First-principles data

| compound | system | method | remark | smallest H-Si spacing around the H solute [Å] | Bader charge of the H solute [e] | V$_{Voronoi}$ of the H solute [Å3] |
|---|---|---|---|---|---|---|
| interstitial H at the Σ3 (111)[1-10] symmetric tilt grain boundary in diamond-cubic Si | most stable site, charge -1, one solute atom per 1.16 nm² | r2SCAN meta-GGA | no finite-size charge correction | 1.70 | -0.57 | 14.4 |